Simulation summary

substitutional Si on the C site near the interface of SiO2 on the polar faces of 4H-SiC, model 3, 4H-SiC(000-1) C face against SiO2, interface 2, 5.8 Å into the 4H-SiC, 4 Si nearest neighbours by hybrid DFT (HSE06) (remark: one site in one model; shallow levels aren't counted) -> equilibrium defect charge at EF − EV = 0, referenced to the 4H-SiC valence band 1 e, q(EF = EC), 4H-SiC 0.00 e